Simulation summary

| Formula | Case | Method | Total indium spin population [electrons] | Total nitrogen spin population [electrons] | Total oxygen spin population [electrons] | Total titanium spin population [electrons] |
|---|---|---|---|---|---|---|
| bixbyite indium oxide | N_O–Ti_In pair, defect charge +3, S = 1/2, In position (6 × O, d_avg = 2.19 Å), ~C1 point symmetry | DD-PBE0 on HSE06 geometries | 0.03 | 0.65 | 0.35 | -0.02 |